Compound	Symmetry	Case	Functional	Remark	Result
low quartz (SiO2)	-	O–P defect pair (O_i–P_Si), spin magnetic moments of 1 and 0 μB in charge states 0 and -1, respectively, metastable in charge state -1	DD-r2SCAN	-	mass-weighted displacement ΔQ between the charge states (0/-1) 2.53 amu^½ Å; largest displacement of an atom between the charge states (0/-1) 0.32 Å
ordered Hf0.5Zr0.5O2	#7	Y–N defect pair (Y_Hf–N_O), polar orthorhombic phase, Hf and Zr in alternate (001) planes, charge +3, spin 1/2, on the O site with 2 Hf and 1 Zr at a mean 2.11 Å, about C1 symmetry, nucleus: O with 2 Zr at 2.13 to 2.25 Å and 2 Hf at 2.13 to 2.34 Å, 2.53 Å from the atom with the most spin	hybrid DFT (HSE06)	-	isotropic ¹⁷O hyperfine coupling a -3.82 MHz; axial ¹⁷O hyperfine coupling b (A∥ = a + 2b) -3.22 MHz; quadrupole coupling eQVzz/h of ¹⁷O -1.39 MHz; field-gradient asymmetry η 0.34; net spin on the atom (in its Voronoi cell) 0.017 electrons; net s spin on the atom (in its PAW sphere) 0.001 electrons
alpha-Al2O3	#167	La–La defect pair (La_Al–La_Al), ground-state configuration in each charge state	hybrid DFT (HSE06)	the supercell may bias an open shell's anisotropy; a charge isn't stable at this strain; not checked against measurements	change in formation energy at a hydrostatic volume change of +1.5% (charge -1, Fermi level at the valence band top) -924 meV; change in formation energy at +2% biaxial strain in the (001) plane (charge -1, Fermi level at the valence band top) -2540 meV
a-In–Ga–Zn–O with cation ratio In:Ga:Zn = 3:2:1	-	O atom (bonded to 3 Ga; 2.67 Å from the defect) at interstitial H (charge -1; as H on metal; nearest metals Ga at 1.6 Å, Zn at 1.8 Å, Ga at 2.9 Å, Ga at 3.2 Å and In at 3.4 Å)	DFT (r2SCAN)	not checked against measurements; a learned potential made the glass; usually not the lowest form at this charge; without the cell's charged background, about 0.2 eV higher per unit of positive charge; with the core hole its sign may differ	initial-state O 1s binding-energy shift (relative to its element's mean in the defect-free film) 0.15 eV; initial-state O 1s binding-energy shift (relative to the same atom without the defect) -0.18 eV